Simulation summary

LaCo₄Si (Cmmm, No. 65) / PBEsol+DMFT / largest lasting moment of a d shell in the paramagnet 0.586 μB / largest instantaneous moment of a d shell 1.493 μB / mass enhancement of the quasiparticles 1.923
In₃N₂P (P3m1, No. 156), neutral vacancy on the P sublattice (site 1 of 2), 36-atom cell, from the pure elements / MACE-MPA-0 (machine-learned potential) / formation energy 0.03 eV
InAlPSb (Cm, No. 8) / DFT-r2SCAN / density 4.497 g/cm³ / mean distance to the nearest neighbour 2.534 Å / lattice constant a 15.58 Å / lattice constant b 4.252 Å / lattice constant c 7.364 Å / β of the conventional cell 116.9 °
Sc₂SiTe(101̄0) surface (R3̄m, No. 166), 4.5 Å film / r2SCAN+SOC / density of states within about 0.2 eV of the Fermi level 0.689 states/eV per atom
Pd₂NiGe₄(112̄0) surface (R3̄m, No. 166), 7.7 Å film / HSE12s / density of states within about 0.2 eV of the Fermi level 0.310 states/eV per atom
orthorhombic YFeO₃(0 0 1) surface (Pnma, No. 62), 7.7 Å film / DFT-PBEsol / surface energy 1.25 J/m2
SrCa3Sn2O8 (Amm2) / rigid-ion Morse (force field) (remark: doubtful: the cell and its end members may not have kept one structure) / energy of mixing from Sr2SnO4 and Ca2SnO4 in the I4/mmm structure 9.253 meV/atom
Y₂HfN₃ (P3̄m1, No. 164), substitutional Ta on the Hf site, 1 in 4 / r2SCAN+SOC / substitution energy 1.92 eV